Computed values

DFT-r2SCAN predicts that Hf5TiRh4 (P4/mmm) has a bulk modulus B0 of 166 GPa.
DFT-r2SCAN gives calcium indate (CaIn₂O₄) (Fd-3m) a bulk modulus B0 of 137 GPa.
DFT-r2SCAN gives Ta6FeGa2 (P-62m) a bulk modulus B0 of 204 GPa.
r2SCAN+U gives iron aluminate (FeAl₂O₄) (I4₁/amd) a bulk modulus B0 of 206 GPa. When FeAl2O4 (Fd-3m) is measured, the bulk modulus is 211 GPa.
DFT-r2SCAN gives Ir₂MgB₂ (Fddd) a bulk modulus B0 of 187 GPa.
DFT-r2SCAN gives InIr₂NiB (P4/mmm) a bulk modulus B0 of 230 GPa.
r2SCAN+U gives VZr₂NaF₁₁ (C2/m) a bulk modulus B0 of 70 GPa.
DFT-r2SCAN predicts that ZnCuZrMg (F-43m) has a bulk modulus B0 of 100 GPa.
DFT-r2SCAN gives In₃ZrMg₂ (Cmmm) a bulk modulus B0 of 69 GPa.
DFT-r2SCAN predicts that Ca3IrN3 (Cmcm) has a bulk modulus B0 of 98 GPa.
DFT-r2SCAN gives Fe2Pd5Pt5 (C2/m) a bulk modulus B0 of 217 GPa.
DFT-r2SCAN predicts that Al₃GaAg₄Sr₂ (P-4m2) has a bulk modulus B0 of 62 GPa.
DFT-r2SCAN predicts that AgTiO(AsO4) (C2/c) has a bulk modulus B0 of 109 GPa.
DFT-r2SCAN gives Y4Ru3Zn (P4/mmm) a bulk modulus B0 of 104 GPa.
DFT-r2SCAN predicts that Ir₃TiY₂ (P6₃/mmc) has a bulk modulus B0 of 174 GPa.
DFT-r2SCAN gives Ti₄BN₂ (Cmcm) a bulk modulus B0 of 232 GPa.
DFT-r2SCAN predicts that Sc₅Sb₃N (P6₃/mcm) has a bulk modulus B0 of 87 GPa.
r2SCAN+rVV10 gives MgCuYTe₃ (P2₁/m) a bulk modulus B0 of 46 GPa.
DFT-r2SCAN gives InCo₁₃La₆ (I4/mcm) a bulk modulus B0 of 74 GPa.
r2SCAN+rVV10 predicts that Bi₄Ba₁₀O₃ (I4/mmm) has a bulk modulus B0 of 39 GPa.
r2SCAN+rVV10 gives CeKGeSe₄ (P2₁) a bulk modulus B0 of 24 GPa.
r2SCAN+rVV10 gives CaLaAsTe (R3m) a bulk modulus B0 of 53 GPa.
r2SCAN+rVV10 predicts that C₂₈H₂₄CoN₁₈ (P-1) has a bulk modulus B0 of 17 GPa.
DFT-r2SCAN predicts that TiCr₄Se₈ (P-3m1) has a bulk modulus B0 of 49 GPa.